We ran GGA-PBEsol on PdAlO$_2$ (No. 166) and found that its DOS near E$_F$ (about ±0.2 eV) is 0.122 states/eV per atom, its VRH shear modulus G is 99.71 GPa, its Young's modulus (Voigt–Reuss–Hill average) is 257.3 GPa, its single-crystal elastic constant C11 is 341.9 GPa, its single-crystal elastic constant C12 is 109.0 GPa and its single-crystal elastic constant C13 is 85.72 GPa.
When ScRhNi$_2$ (No. 123) is calculated with HSE (remark: doubtful: it relaxed to a cell whose proportions differ from the given one's by over 8%; without LO-TO splitting), the highest-frequency Γ mode without LO–TO splitting is 255 1/cm.
When MgHfAu$_2$ (No. 225) (in the unit cell of MgHfPd$_2$) is calculated with r²SCAN, the DOS near E$_F$ (about ±0.2 eV) is 0.436 states/eV per atom and the ⟨v$_F$⟩ is 7.172 10⁵ m/s.
When ScCu$_2$GaO$_4$ (No. 164) (P = 4 GPa) is calculated with LMBJ, the computed lowest direct band-gap energy E$_{dir}$ is 2.425 eV.
We ran GGA-PBEsol on Ni2GaAl (Fm-3m) (remark: without LO-TO splitting) and found that its highest-frequency Γ mode without LO–TO splitting is 312 1/cm.
When Pt$_6$SiGe (No. 121) is calculated with GGA-PBEsol, the lowest optical-branch frequency at the BZ center (negative for an imaginary mode) is -52.79 1/cm.
When KZnHgGaSe$_4$ (No. 82) is calculated with GGA-PBEsol, the volume per atom is 27.8 Å3/atom.
When CdPb$_4$Te$_5$ (No. 139) is calculated with r²SCAN (remark: doubtful), the hole effective mass (harmonic mean over directions) is 0.170 mₑ.